DFT results

| Compound | Space group | System | Theory | Remark | Result |
|---|---|---|---|---|---|
| Ba4MgAl | P4/mmm, tetragonal | - | r2SCAN meta-GGA | - | DOS near EF (about ±0.2 eV) 0.780 states/eV per atom |
| ZnNi2In | P4/mmm, tetragonal | - | rMS-RPBEl | - | DOS near EF (about ±0.2 eV) 0.543 states/eV per atom; mean magnitude of the group velocity on the Fermi surface 4.812 10⁵ m/s |
| La3CSb | Pm-3m, cubic | - | DFT (PBEsol) | - | DOS near EF (about ±0.2 eV) 0.734 states/eV per atom; modulus of rigidity (Hill average) 41.02 GPa; E_VRH 102.7 GPa; elastic stiffness constant C11 142.1 GPa; elastic stiffness constant C12 32.61 GPa; elastic stiffness constant C44 33.77 GPa |
| D03 Cu3Al | - | under biaxial strain of +2% in the (111) plane, other dimensions fixed | MGGAC | - | DOS near EF (about ±0.2 eV) 0.263 states/eV per atom; mean magnitude of the group velocity on the Fermi surface 12.07 10⁵ m/s |
| Ir3Co | Pm-3m, cubic | - | HSE12s | doubtful: a missing or small moment may come from starting with too little spin, or none | DOS near EF (about ±0.2 eV) 0.928 states/eV per atom; mean magnitude of the group velocity on the Fermi surface 4.518 10⁵ m/s |
| ordered Ga1.5Al0.5AsN | Cmm2, orthorhombic | - | DFT (PBEsol) | - | DOS near EF (about ±0.2 eV) 0.164 states/eV per atom |
| Be2ScWS3O3 | P1 | - | HSE06 hybrid DFT | doubtful: a missing or small moment may come from starting with too little spin, or none | DOS near EF (about ±0.2 eV) 0.312 states/eV per atom |
| Ti3Mo3AgAl | R3 | - | HSE06 hybrid DFT | - | DOS near EF (about ±0.2 eV) 0.829 states/eV per atom |
| ZrPd2Al | Fm-3m, cubic | keeping the ZrPd2In lattice | LDA+SOC | - | DOS near EF (about ±0.2 eV) 0.723 states/eV per atom; mean magnitude of the group velocity on the Fermi surface 3.941 10⁵ m/s |
| CoIn2 | I4/mcm, tetragonal | - | HSE06 hybrid DFT | doubtful | DOS near EF (about ±0.2 eV) 0.439 states/eV per atom; modulus of rigidity (Hill average) 47.94 GPa; E_VRH 124.5 GPa; elastic stiffness constant C11 164.4 GPa; elastic stiffness constant C12 67.73 GPa; elastic stiffness constant C13 56.74 GPa |
| NbSnPtS6 | P3m1, trigonal | - | r2SCAN meta-GGA | - | DOS near EF (about ±0.2 eV) 0.255 states/eV per atom |
| Ga5N3P2 | R-3m | - | DFT (PBEsol) | - | DOS near EF (about ±0.2 eV) 0.223 states/eV per atom; modulus of rigidity (Hill average) 53.42 GPa; E_VRH 142.6 GPa; elastic stiffness constant C11 198.1 GPa; elastic stiffness constant C12 138.2 GPa; elastic stiffness constant C13 83.46 GPa |
| ScIn3 | Fm-3m, cubic | - | WC | - | DOS near EF (about ±0.2 eV) 0.792 states/eV per atom; mean magnitude of the group velocity on the Fermi surface 5.981 10⁵ m/s |
| NbNi2Ag | P4/mmm | - | HSE06 hybrid DFT | - | DOS near EF (about ±0.2 eV) 0.490 states/eV per atom; mean magnitude of the group velocity on the Fermi surface 5.548 10⁵ m/s |
| ScAgCd2 | Fm-3m, cubic | (111) in-plane biaxial strain of +1.6% | DFT (PBEsol) | - | DOS near EF (about ±0.2 eV) 0.448 states/eV per atom; mean magnitude of the group velocity on the Fermi surface 5.623 10⁵ m/s; E_strain 5.481 meV atom⁻¹; mean biaxial stress (tension positive) 2.820 GPa |
| Cd4SnSe5 | I4/mmm, tetragonal | - | r2SCAN meta-GGA | - | DOS near EF (about ±0.2 eV) 0.119 states/eV per atom |
| HfNi4Ga | Cmmm, orthorhombic | - | BEEF-vdW | - | DOS near EF (about ±0.2 eV) 0.682 states/eV per atom |
| LaAgTe | P4/nmm | - | DFT (PBEsol) | - | DOS near EF (about ±0.2 eV) 0.266 states/eV per atom; modulus of rigidity (Hill average) 9.89 GPa; E_VRH 28.07 GPa; elastic stiffness constant C11 77.97 GPa; elastic stiffness constant C12 57.02 GPa; elastic stiffness constant C13 45.56 GPa |
| NbPd4 | I4/m, tetragonal | (001) in-plane biaxial strain of -0.5% | AM05 | - | DOS near EF (about ±0.2 eV) 0.776 states/eV per atom; E_strain 0.531 meV atom⁻¹; mean biaxial stress (tension positive) -1.138 GPa |
| Ti3C2 | R-3c | - | r2SCAN meta-GGA | - | DOS near EF (about ±0.2 eV) 0.613 states/eV per atom |
| VRu2Si | Fm-3m | at 7.5 GPa | r2SCAN+rVV10 | not the ground state | DOS near EF (about ±0.2 eV) 0.528 states/eV per atom; mean magnitude of the group velocity on the Fermi surface 2.237 10⁵ m/s; spin polarization P close to the Fermi level 98.50 %; maximum spin magnetic moment on a single atom 1.021 Bohr magnetons |
| HfNb | P21/m, monoclinic | - | AM05 | - | DOS near EF (about ±0.2 eV) 1.341 states/eV per atom; mean magnitude of the group velocity on the Fermi surface 2.991 10⁵ m/s |
| Cu6ZnAl | P-6m2, hexagonal | - | HSE06 hybrid DFT | - | DOS near EF (about ±0.2 eV) 0.246 states/eV per atom |
| SrCd3O4 | Pm-3m, cubic | - | AM05 | - | DOS near EF (about ±0.2 eV) 0.167 states/eV per atom |